Computed values

r²SCAN+rVV10 predicts that the reaction Hf(NMe2)4 → C8H23HfN4* + H* (by C-H scission; Hf(NMe2)4 = tetrakis(dimethylamido)hafnium) at a full inhibitor layer of chlorotrimethylsilane (bound by SiMe3Cl → SiC3H9* + Cl*; 2.0 per nm²) on bare W(110) (1.48 nm² cell) (remark: not checked against measurements; a product has no bond to the surface, and might desorb; the inhibitors move aside, over an unknown barrier) has a ΔE$_{rxn}$ (separated reactants → adsorbed products) of -0.34 eV.
RPBE//rev-vdW-DF2 gives the reaction MoN* → Mo* + N* on Mo(111) a barrier height from the adsorbed reactant to the transition state of 0.80 eV.
r2SCAN gives an O atom (bonded to 2 Ga and 2 Zn; 3.48 Å from the defect) at an O vacancy (charge 0; the missing O was bonded to 2 In, 1 Ga and 1 Zn; nearest metals In at 1.9 Å, Zn at 2.0 Å, Ga at 2.0 Å, In at 2.1 Å and Zn at 3.3 Å) in InGaZnO$_{4}$ in the amorphous phase (remark: such values missed their lab check; a learned potential made the glass; the sign means little, as η is near 1) a ¹⁷O QCC (C_Q) of -3.52 MHz and a quadrupolar asymmetry of 0.97.
PBE0-D3(BJ)//ωB97X-D3(BJ) predicts that the gas-phase dissociative electron attachment e⁻ + SiMe3(NEtMe) → SiMe2(NEtMe)⁻ + CH3 (remark: not checked against measurements) has a 0 K thermochemical limit for the reaction of 2.98 eV.
r2SCAN gives an extra Na atom in borophosphosilicate glass with three B and two P to 14 Si (charge +1, mean over cells) (remark: not checked against measurements; the glass is a bond-switching model) a barrier for 10 Å migration out of its deepest site of 1.26 eV.
RPBE ΔSCF on r²SCAN+rVV10 geometries gives an S atom (bonded to H and C, and to Ti of the surface) of intact adsorbed EtSH on bare, unpassivated (001) surface of the C54 polymorph of TiSi$_{2}$ (adsorbate coverage of 0.64 per nm²) (remark: its lab check passed, but had no case like this; the thin slab distorts; the surface is metastable, as it has a lower form) a S 2p3/2 binding energy (referenced to the Fermi level, calibrated to one measured line) of 163.88 eV.
r²SCAN-D4//ωB97X-D3(BJ) predicts that the gas-phase dissociation Cu(acac)(N2) → Cu(acac) + N2 (acac: acetylacetonato) (remark: not checked against measurements) has a dissociation energy at 0 K of 1.16 eV.
harmonic transition-state theory on rev-vdW-DF2 gives Co(PF$_{3}$)$_{3}$(ads) → Co(PF$_{3}$)$_{2}$(ads) + PF$_{3}$(ads) on CoSi$_{2}$(111) with Si termination (remark: this method missed its lab check on barriers; no saddle, as the path falls straight to the products) a log10 of the rate constant of the forward reaction in s⁻¹ at 200 °C of 9.6, a log10 of the rate constant of the forward reaction in s⁻¹ at 300 °C of 10.1, a log10 of the rate constant of the forward reaction in s⁻¹ at 400 °C of 10.4 and a common logarithm of the rate constant of the back reaction in s⁻¹ per site, at 300 °C and unit coverages of 1.0.
r²SCAN+rVV10 predicts that an inhibitor layer of butanal (bound by butanal → C4H8O*) on Cu$_{2}$O(100) model of the Cu native oxide, with 5.6 bridging OH sites per nm² (A = 1.43 nm², θ = 0.7 molecules nm⁻²) (remark: sensitive to the site; this layer may not form) has a highest occupied level of the slab relative to vacuum of -4.05 eV and a conduction band minimum of the slab relative to vacuum of -2.91 eV.
ωB97M-V/SMD//B3LYP-D4 predicts that the aqueous Si(CH$_{2}$SiH$_{3}$)(OH)$_{2}$-NHSiH$_{3}$ + F⁻ reaction (Si–N cleavage, SiCN cluster model) (1 M etchant, 3 more waters treated explicitly, associative channel) (remark: this method missed its lab check) has an E$_{elec}$(PC) rel. to isolated reactants of -67.8 kJ mol⁻¹.
r²SCAN+rVV10 gives the reaction O-H* + butanal → O-(butanal·H)* on methylated amorphous SiO$_{2}$ with 2.8 × 10¹⁴ Si-CH$_{3}$/cm² and 1.4 × 10¹⁴ OH/cm² (SiOCH model) (1.45 nm² supercell) (remark: one patch of a glass that a learned potential made; the slab may have a lower form) a H–O separation at the saddle point for the bond that forms of 1.01 angstrom, a C–O separation at the saddle point for the bond that forms of 2.22 angstrom, a d$_{TS}$(O–H) of the bond cleaved in the reaction of 1.73 angstrom, a TS imaginary frequency (lower bound) of 365 cm-1 and a ZPE(TS) − ZPE(separated reactants) of 0.07 eV.
r2SCAN gives an extra Co atom in organosilicate glass (SiCOH) with one methyl group to each Si (charge 0, mean over cells) (remark: the glass is a bond-switching model; charge or spin leaves the guest in some cells; an electronic state is unsure; a saddle is unconfirmed) a Bader net charge q$_{B}$ of Co at the top of the migration barrier of 0.55 e, a net spin moment at the transition state of migration of 1.7 Bohr magnetons, a d$_{NN}$(Co) at the migration transition state of 1.51 angstrom and a strain energy of the amorphous host at the migration saddle point of 4.94 eV.
HSE06 ΔSCF on r²SCAN+rVV10 geometries gives a surface Zr atom (bonded to 6 O; 1.4 Å below the surface's top heavy atom; one of 9 alike) of bare monoclinic ZrO2(-111) (remark: its lab check passed, but had no case like this; less sure for a transition metal in a compound) a ΔE$_{B}$(Zr 3d5/2) relative to the substrate line of 0.04 eV.
scalar-relativistic r²SCAN gives a free pair of neutral manganese and zinc atoms (spin-polarized (unrestricted), lowest state found) (remark: spin-contaminated, so the true ground state's may differ) a net unpaired electron count at an internuclear distance of 2 Å of 5 and a net unpaired electron count at an internuclear distance of 2.2 Å of 5.
PBEsol + transition-state theory with r²SCAN vibrations predicts that the Ni adatom on Si-terminated fluorite NiSi2(311) (unreconstructed, termination with the lowest surface energy) (remark: the same calculation in r2SCAN missed its lab check on pure metals' adatoms; its lowest form is Ni on Si's site plus Si adatom; a lower path may exist; a lower form of the defect may exist; this ideal face wouldn't be stable in equilibrium) has a lg D$_{defect}$ (D in cm²/s, 300 °C, ⊥ [0-11]) of -16.5.
scalar-relativistic r²SCAN predicts that a free pair of neutral germanium and krypton atoms (spin-polarized (unrestricted), lowest state found) has a net unpaired electron count at an internuclear distance of 1.2 Å of 2, a net unpaired electron count at an internuclear distance of 1.3 Å of 2, a net unpaired electron count at an internuclear distance of 1.4 Å of 2, a net unpaired electron count at an internuclear distance of 1.5 Å of 2, a net unpaired electron count at an internuclear distance of 1.6 Å of 2 and a net unpaired electron count at an internuclear distance of 1.8 Å of 2.
harmonic transition-state theory on RPBE//rev-vdW-DF2 predicts that Al(CH$_{3}$)$_{2}$Cl(ads) → Al(CH$_{3}$)$_{2}$(ads) + Cl(ads) on θ-CuAl$_{2}$(001) (Al termination, N precoverage 10.9 nm⁻²) (surface cell area 1.46 nm²) (remark: the surface itself rearranges; may include a further rebuilding of the surface) has a log10 of the rate constant of the forward reaction in s⁻¹ at 200 °C of 4.1, a log10 of the rate constant of the forward reaction in s⁻¹ at 300 °C of 5.7, a log10 of the rate constant of the forward reaction in s⁻¹ at 400 °C of 6.8 and a common logarithm of the rate constant of the back reaction in s⁻¹ per site, at 300 °C and unit coverages of 13.1.
r²SCAN+rVV10//rev-vdW-DF2 predicts that adsorbed CN on the (111) surface of rhodium (surface cell area 1.01 nm²) (remark: the slab's lower magnetic state isn't used) has a coverage-dependent average formation energy per adsorbate, θ = 1.0 nm⁻², relative to CH$_{4}$, NH$_{3}$ and H$_{2}$ in the gas phase of 2.32 eV, a coverage-dependent average formation energy per adsorbate, θ = 2.0 nm⁻², relative to CH$_{4}$, NH$_{3}$ and H$_{2}$ in the gas phase of 2.34 eV, a coverage-dependent average formation energy per adsorbate, θ = 4.0 nm⁻², relative to CH$_{4}$, NH$_{3}$ and H$_{2}$ in the gas phase of 2.39 eV, a coverage-dependent average formation energy per adsorbate, θ = 6.0 nm⁻², relative to CH$_{4}$, NH$_{3}$ and H$_{2}$ in the gas phase of 2.55 eV, a coverage-dependent average formation energy per adsorbate, θ = 7.0 nm⁻², relative to CH$_{4}$, NH$_{3}$ and H$_{2}$ in the gas phase of 2.66 eV and a coverage-dependent average formation energy per adsorbate, θ = 7.9 nm⁻², relative to CH$_{4}$, NH$_{3}$ and H$_{2}$ in the gas phase of 2.78 eV.
LAK on r²SCAN geometries gives Zr-doped InGaZnO$_{4}$ (R3m, 4% of Ga sites, 4.9×10²⁰ cm⁻³) (layered Ga/Zn ordering, periodically repeated neutral impurities, r2SCAN lattice of the pure host crystal, spin-orbit coupling not included) (remark: not checked against measurements) a Fermi level relative to the conduction band minimum in the rigid-band model of the undoped host with the same number of electrons of 0.762 eV and a D(E$_{F}$) for rigid bands of the pure host at matched electron density of 1.2e+21 per eV per cm³.
r²SCAN + T-matrix and Boltzmann transport gives Au on Ga's site in zinc-blende GaAs (space group F-43m) (charge -2, no free-carrier scattering, 1e20 defects/cm³) (remark: this method missed its lab check on dopants that give free carriers; the defect's scattering is probably a little low) a relative lowering of the 300 K lattice thermal conductivity of 50 % and an extra thermal resistivity at room temperature of 23 m K/kW.
ωB97M-V//ωB97X-D3(BJ) gives gaseous SiI2 (name: diiodosilylene) a vertical ionization energy of 8.96 eV and an adiabatic ionisation energy of 8.76 eV.
RPBE//rev-vdW-DF2 predicts that the reaction Ru(dmbd)(CO)3* + O* → Ru(dmbd)(CO)2* + CO2* on Ru(10-11) (dmbd: 2,3-dimethylbutadiene) (remark: only an estimate, as no saddle converged) has a ΔE‡ from the separately adsorbed reactants of 1.55 eV.
ωB97X-D3(BJ) gives gaseous Se(CF3)Cl (name: chloro(trifluoromethyl)selenium) a ZPE of 0.430 eV, a lowest harmonic vibrational wavenumber of 55 cm-1 and a harmonic wavenumber of the highest-frequency mode of 1208 cm-1.
r²SCAN+rVV10 predicts that α-Al$_{2}$O$_{3}$(0001) bearing 15.3 bridging OH groups per nm², after uptake of 2.9 HCl per nm² (1.37 nm² surface cell) (remark: from a provisional projection) has an ICOHP(Cl-H), mean for added Cl bonded to 1 H of -4.77 eV and an avg. Cl-H bond order from ICOBI, added Cl on 1 H of 0.52.